tetragonal ordered Al0.5In0.5P in P-4m2, no. 115; GFN1-xTB (tight binding); energy of mixing from InP and AlP in the F-43m structure -192.9 meV/atom